Computed values

With DFT (PBEsol), we obtain for Pu4AsP3 (Pm-3m) a ΔE_mix vs. Fm-3m PuAs and Fm-3m PuP of 12.37 meV/atom, a Poisson's ratio νH in the Hill approximation of 0.241, a longitudinal sound velocity vl (polycrystalline) of 3.889 km s⁻¹, a vt (polycrystal) of 2.273 km s⁻¹ and an elastic Debye temperature θD of 266.9 K. With hybrid DFT (HSE06), we obtain for Pu4As3P (Pm-3m) (remark: doubtful: it includes the strain energy of another functional's geometry) a ΔE_mix vs. Fm-3m PuAs and Fm-3m PuP of -42.18 meV/atom.